Simulation summary

LaAuZnAs2 (P3m1), cadmium substituting for zinc (CdZn), 1-in-9 replacement / BEEF-vdW (remark: doubtful: it includes the strain energy of another functional's geometry) / ΔE_sub 0.0 eV